When interstitial H in non-crystalline In-Ga oxide of metal ratio In:Ga = 1:5 is calculated with HSE06 (relaxed in HSE06) (remark: a learned potential made the glass; the activation energy is too high, to judge by measurements), the standard deviation over samples of the long-range migration barrier from the deepest site (charge +1) is 0.15 eV.

We ran DD-PBE0 on interstitial H in non-crystalline Ga-Zn oxide of metal ratio Ga:Zn = 1:5 (remark: a learned potential made the glass; the activation energy is too high, to judge by measurements) and found that its standard deviation over samples of the long-range migration barrier from the deepest site (charge +1) is 0.19 eV.

We ran HSE06 (relaxed in HSE06) on interstitial H in amorphous In-Ga-Zn oxide (In:Ga:Zn = 4:2:3) (remark: a learned potential made the glass; the activation energy is too high, to judge by measurements) and found that its standard deviation over samples of the long-range migration barrier from the deepest site (charge +1) is 0.19 eV.

When an O vacancy in amorphous Ga-Zn oxide (Ga:Zn = 2:1) is calculated with r²SCAN (remark: a learned potential made the glass; not checked against measurements), the standard deviation over samples of the long-range migration barrier from the deepest site (charge +2) is 0.25 eV.